* gaseous Ga(SMe)3⁺, doublet, cation of: tris(methanethiolato)gallium: ωB97X-D3(BJ) min. Ga-S distance (centre to ligand) 2.136 Å, maximum centre-to-ligand Ga–S distance 2.381 Å, smallest ∠(S–Ga–S) 107 degrees, widest S–Ga–S angle 140 degrees
* gaseous Ga(SMe)3⁻, doublet, anion of: tris(methanethiolato)gallium: ωB97X-D3(BJ) min. Ga-S distance (centre to ligand) 2.299 Å, maximum centre-to-ligand Ga–S distance 2.316 Å, smallest ∠(S–Ga–S) 104 degrees, widest S–Ga–S angle 108 degrees